First-principles data

formula  space group  theory  result
SrNbWO6  P4/nmm, No. 129  r2SCAN meta-GGA  density 6.33 g/cm³; energy above competing phases 39 meV/atom; cohesive energy 6.53 eV/atom; states at Fermi level 0.22 per eV per atom
Ba3LaCuAs4  Cm, No. 8  r2SCAN meta-GGA  formation energy -1.1 eV per atom